compound	symmetry	system	functional	density of states within about 0.4 eV of the Fermi level [states/eV per atom]
Cu2SrO3	Pmmn	-0.8% isotropic strain within the (010) plane	DFT (r2SCAN)	0.294